Within r2SCAN+rVV10, CF$_{2}$ on hydroxyl-covered α-Al$_{2}$O$_{3}$ (1-102) with μ1-OH and bridging OH densities of 4.1 and 4.1 nm⁻², respectively (molecular adsorbate, areal density 0.82 nm⁻²) (remark: at best metastable, as a reacted form is lower in r2SCAN+rVV10) is found to have a net Bader charge of the adsorbate of -0.27 e and a change in vacuum level on adsorption of 0.02 eV.